compound & system & theory & remark & quadrupole coupling C_Q of ¹⁷O [MHz] & field-gradient asymmetry η \\
\hline
am-InGaZnO$_4$ & O atom (bonded to 1 Ga and 3 Zn; to 1 Ga and 2 Zn without the defect; 3.81 Å from the defect) at an O vacancy (charge 0; the missing O was bonded to 1 In, 1 Ga and 2 Zn; nearest metals Ga at 1.7 Å, Zn at 1.8 Å, Zn at 2.3 Å, In at 2.4 Å and Zn at 3.2 Å) & r²SCAN & such values missed their lab check; a learned potential made the glass & -2.63 & 0.72 \\